Simulation summary

According to HSE, an interstitial N2 molecule in amorphous In-Ga-Zn oxide (In:Ga:Zn = 1:1:4) (mean over sites beside voids, Fermi level at the conduction band minimum, against N2 gas) (remark: a learned potential made the glass; not checked against measurements; without dispersion) has an E_form, charge state 0 of 1.21 eV.

At the optB88-vdW//rev-vdW-DF2 level, adsorbed Ti(HI)NI on N/Ti-terminated TiN(100) (remark: the same calculation in rev-vdW-DF2 missed its lab check) shows a formation energy relative to Ti(s), HI(g), NH3(g) and H2(g) of -2.92 eV.

At the r2SCAN+rVV10//rev-vdW-DF2 level, c-[C(C(C)2)CCC(CH3)(O)CHCH] adsorbed on Ru(10-11) (remark: the same calculation in rev-vdW-DF2 missed its lab check) shows a reaction energy to form it from the gases CH4, H2O and H2 of 11.54 eV.

According to optB88-vdW//rev-vdW-DF2, N atom adsorbed on Rh(111) at a Cl precoverage of 7.0 nm⁻² (1.01 nm² cell) (remark: the same calculation in rev-vdW-DF2 missed its lab check on clean surfaces) has a reaction energy of formation from gaseous NH3 and gaseous H2 of 1.34 eV and a change in adsorbate binding energy from the clean surface (positive = weakened, negative = strengthened) of 0.97 eV.

At the HSE level, hydrogen-occupied oxygen vacancy (one H) in amorphous InGaZnO4 (mean over 4 sites with 3 In + 1 Ga around the site, Fermi level at the conduction band minimum, against ½O2 and ½H2) (remark: a learned potential made the glass; not checked against measurements) shows an E_form, charge state +1 of 3.20 eV.

At the r2SCAN+rVV10//rev-vdW-DF2 level, adsorbed CH2CHCH on Al/Co-terminated CoAl(110) (remark: the same calculation in rev-vdW-DF2 missed its lab check; the slab's lower magnetic state isn't used) shows a reaction energy of formation from gaseous CH4 and gaseous H2 of 2.79 eV.

According to optB88-vdW//rev-vdW-DF2, CH3C adsorbed on the Pt(111) surface (remark: the same calculation in rev-vdW-DF2 missed its lab check) has a reaction energy of formation from gaseous CH4 and gaseous H2 of 0.83 eV.

According to r2SCAN+rVV10//rev-vdW-DF2, SiBrCl adsorbate on TaSi2(10-12), Si-terminated (remark: the same calculation in rev-vdW-DF2 missed its lab check) has an energy of formation from HCl(g), SiH4(g), HBr(g) and H2(g) of -2.28 eV.

According to r2SCAN+rVV10//rev-vdW-DF2, Al(N(CH3)2)(acac) adsorbed on Al-terminated θ-CuAl2(001) (acac: acetylacetonate) (remark: the same calculation in rev-vdW-DF2 missed its lab check) has a formation energy E_f with respect to solid aluminum and gaseous CH4, H2O, NH3 and H2 of 3.94 eV.

At the r2SCAN+rVV10//rev-vdW-DF2 level, adsorbed CNH on Al/Sc-terminated Al3Sc(111) (remark: the same calculation in rev-vdW-DF2 missed its lab check) shows a reaction energy to form it from the gases CH4, NH3 and H2 of 2.07 eV.

According to r2SCAN+rVV10//rev-vdW-DF2, Mo(cyclo[CCHCHCHCHCH])/Mo(321) (remark: the same calculation in rev-vdW-DF2 missed its lab check) has a formation energy referenced to solid Mo and gas-phase CH4 and H2 of 5.32 eV.

At the RPBE//rev-vdW-DF2 level, CF3CO adsorbed on the Ir(111) surface (remark: the same calculation in rev-vdW-DF2 missed its lab check) shows an energy of formation from H2O(g), CH4(g), HF(g) and H2(g) of 4.97 eV.

According to optB88-vdW//rev-vdW-DF2, adsorbed MoNF on β-phase Mo2N(001) with a mixed Mo–N termination (remark: the same calculation in rev-vdW-DF2 missed its lab check) has a formation energy relative to Mo(s), HF(g), NH3(g) and H2(g) of -1.03 eV.

At the RPBE//rev-vdW-DF2 level, Rh(CH2CCH2) adsorbate on Si-terminated RhSi(011) with the MnP structure (lattice axes b < a < c) (remark: the same calculation in rev-vdW-DF2 missed its lab check) shows a formation energy referenced to solid Rh and gas-phase CH4 and H2 of 3.97 eV.

At the rev-vdW-DF2 level, c-CCCH2CHCCCHCH on IrAl(110) with mixed Al/Ir termination (remark: this method missed its lab check) shows a reaction energy of formation from gaseous CH4 and gaseous H2 of 9.43 eV.

At the r2SCAN+rVV10//rev-vdW-DF2 level, NH2 adsorbed on Ni/Si-terminated NiSi(010) (axes b < a < c) (remark: the same calculation in rev-vdW-DF2 missed its lab check) shows a reaction energy of formation from gaseous NH3 and gaseous H2 of -1.10 eV.